formula & symmetry & system & theory & remark & result \\
\hline
chalcopyrite ZnGeAs2 & I-42d & As on Ge's site & HSE06 & - & ε(0/1+) − E$_v$ 0.91 eV; donor ionization energy (0/1+) 0.12 eV \\
marcasite FeS$_2$ & - & phosphorus substituting for sulfur (PS) & DD-RSH-CAM & - & acceptor ionization energy (1-/0) 1.39 eV; E$_c$ − ε(1-/0) 0.78 eV \\
TeSe & P1, #1 & hydrogen interstitial ($\mathrm{H_{i}}$) & HSE06 & - & ε(1-/1+) − E$_v$ 0.81 eV; E$_c$ − ε(1-/1+) 0.20 eV \\
Cu2ZnGeTe4 & I-4 & Gd on Cu's site, site 2c at 0 0.5 0.25 & HSE06 & further charges may be stable; 4f levels left out & ε(0/2+) − E$_v$ 0.15 eV; E$_c$ − ε(0/2+) 0.39 eV \\
MgGeO$_3$ ilmenite & - & germanium self-interstitial ($\mathrm{Ge_{i}}$) & DD-RSH-CAM & further charges may be stable & ε(2+/4+) − E$_v$ 4.52 eV; E$_c$ − ε(2+/4+) 3.16 eV; ε(0/2+) − E$_v$ 5.79 eV; E$_c$ − ε(0/2+) 1.89 eV \\
TlAlGeS$_3$ & P2$_1$/m, #11 & germanium-on-aluminum antisite defect (GeAl) & HSE06 & further charges may be stable & ε(1-/1+) − E$_v$ 0.22 eV; E$_c$ − ε(1-/1+) 0.89 eV \\
Mg$_2$SiO$_4$ & Cmc2$_1$, #36 & magnesium self-interstitial ($\mathrm{Mg_{i}}$) & HSE06 & further charges may be stable & ε(0/2+) − E$_v$ 4.35 eV; E$_c$ − ε(0/2+) 2.39 eV \\
β-NaFeO2-type MgSnN$_2$ & - & nitrogen-on-tin antisite defect (NSn) & r2SCAN with HSE06 band edges & - & ε(1+/2+) − E$_v$ 1.19 eV; E$_c$ − ε(1+/2+) 1.08 eV \\
Cu$_2$SiSeS$_2$ & Imm2, #44 & silicon-on-copper antisite defect (SiCu) & HSE06 & further charges may be stable & ε(1+/3+) − E$_v$ 0.00 eV; E$_c$ − ε(1+/3+) 1.26 eV; ε(1-/1+) − E$_v$ 1.03 eV; E$_c$ − ε(1-/1+) 0.24 eV \\
marcasite-type FeSe$_2$ & - & fluorine substituting for selenium (FSe) & HSE06 & - & acceptor ionization energy (1-/0) 1.08 eV; E$_c$ − ε(1-/0) 0.51 eV; ε(2-/1-) − E$_v$ 1.43 eV; E$_c$ − ε(2-/1-) 0.16 eV \\
CdGa$_4$As$_4$Se & R3m, #160 & cadmium vacancy (VCd) & HSE06 & further charges may be stable & ε(2-/1-) − E$_v$ 0.48 eV; E$_c$ − ε(2-/1-) 0.63 eV \\
arsenopyrite-type RuSbTe & P21/c & F on Te's site & HSE06 & - & ε(0/1+) − E$_v$ 0.24 eV; donor ionization energy (0/1+) 0.82 eV; acceptor ionization energy (1-/0) 0.29 eV; E$_c$ − ε(1-/0) 0.77 eV \\
Ca$_2$BiF & P2$_1$/c, #14 & bismuth vacancy (VBi) & DD-RSH-CAM & - & ε(1+/2+) − E$_v$ 0.52 eV; E$_c$ − ε(1+/2+) 1.23 eV; ε(0/1+) − E$_v$ 1.58 eV; donor ionization energy (0/1+) 0.17 eV \\
stannite Cu$_2$ZnGeSe$_4$ & I$\bar{4}$2m, #121 & zinc-on-germanium antisite defect (ZnGe) & HSE06 & further charges may be stable & ε(2-/1-) − E$_v$ 0.42 eV; E$_c$ − ε(2-/1-) 0.50 eV \\
amorphous SnO2 & - & Mn on Sn's site, mean over sites & r2SCAN & the same calculation in HSE06 failed its lab check; a learned potential made the glass; only 2 of 6 sites gave a value & ε(2-/1-) − E$_v$ 2.29 eV \\
zinc blende Ge$_{0.5}$Si$_{0.5}$ & - & iridium substituting for germanium (IrGe) & HSE06 & - & ε(0/1+) − E$_v$ 0.49 eV; donor ionization energy (0/1+) 0.61 eV; acceptor ionization energy (1-/0) 0.70 eV; E$_c$ − ε(1-/0) 0.40 eV \\